First-principles data

Crystal; Space group; lab value; Method; Remark; Result
PbLu2F8; #12; -; r2SCAN; -; "density 8.27 g/cm³; cohesive energy 5.58 eV/atom"
AgSnSe2; #166; AgSnSe2 (cubic, Fm-3m): density 6.98 g/cm³ (X-ray density); r2SCAN; -; "density 6.92 g/cm³; cohesive energy 3.13 eV/atom; states at Fermi level 0.24 per eV per atom"
KGdGeSe4; #4; -; r²SCAN+rVV10; -; "largest atomic moment 7.00 μB; magnetisation 0.00 T; lead of parallel spins over the best other order 0.0 meV per magnetic atom"
GaCrWO6; P-421m; -; r²SCAN+U; the magnetic order is undecided; "largest atomic moment 2.42 μB; magnetisation 0.37 T; lead of parallel spins over the best other order 0.0 meV per magnetic atom"
CdB2O4; #40; -; r2SCAN; -; electronic permittivity by r2SCAN 3.40
Gd3MgRu2; #123; -; r2SCAN; -; magnetic moment 3.6 μB per atom
As2S3; #9; As2S3 (phase not stated): density 3.43 g/cm³ (300 K); vdW-DF-cx; -; density 3.62 g/cm³
LaTaON2; #33; -; PBE; -; magnetic moment 0.0 μB per atom
Ta3Mo2Ni2C3; #139; -; r2SCAN; -; magnetic moment 0.0 μB per atom
NiAlCrO4; #91; -; r²SCAN+U, Reuss's bound at 300 K; -; Reuss bulk modulus at 300 K by r2SCAN+U 214.2 GPa
ordered BaMg1.5Cd0.5Sb2; #21; -; r²SCAN+rVV10; -; magnetic moment 0.0 μB per atom
RbZn4SbAs2; P4/nmm; -; HSE06; -; calculated least direct gap 0.18 eV